Computed values

| Formula | Symmetry | System | Functional | Density of states N(E) averaged over approximately EF ± 0.4 eV [states/eV per atom] |
|---|---|---|---|---|
| V3WSi2C6 | No. 156 | using the Nb3WSi2C6 cell parameters | HSE06 | 0.335 |